Ta2W3Mo4 [P-3m1] by r2SCAN -> bulk modulus K 276 GPa
CuIr2La2 [No. 15] by r2SCAN -> reflectivity (450 nm) 51 %, reflectivity (550 nm) 52 %, reflectivity (633 nm) 53 %, reflectivity (650 nm) 53 %
Hf2Si2Zn [No. 12] by r2SCAN -> imaginary dielectric function ε_2 (interband only) at 3 eV 16, imaginary dielectric function ε_2 (interband only) at 5 eV 12
Au3Mg2Pd3 [No. 47] by r2SCAN -> N(E_F) with SOC 0.22 per eV per atom